Simulation summary

[LAK on r²SCAN geometries] a-InGaZnO (In:Ga:Zn = 10:1:1), In atom (neighbours O at 2.05, 2.06, 2.13, 2.24 and 2.25 Å; nearest metal In at 3.10 Å; 3.58 Å from the defect) at an O vacancy (charge +2; the missing O was bonded to 2 In and 1 Ga; nearest metals Ga at 1.3 Å, In at 2.4 Å, In at 2.5 Å, Zn at 2.9 Å and In at 3.3 Å) (remark: such values missed their lab check, which had only other elements; a learned potential made the glass; includes a lasting rearrangement of the glass): quadrupole coupling C_Q of ¹¹⁵In = 280 MHz, field-gradient asymmetry η = 0.33
[HSE06] interstitial H near the interface of amorphous Al2O3 on ZnO(11-20), 2.3 Å into the ZnO from interface 1, bonded to 1 O at charge +1, bonded to 2 Zn at charge -1 (remark: one site in one model): net spin moment (charge state +1) = 0.00 μB, length of the H atom's shortest bond, to O (charge state +1) = 0.969 Å, intrinsic atomic orbital (IAO) charge of the H atom (charge state +1) = 0.33 e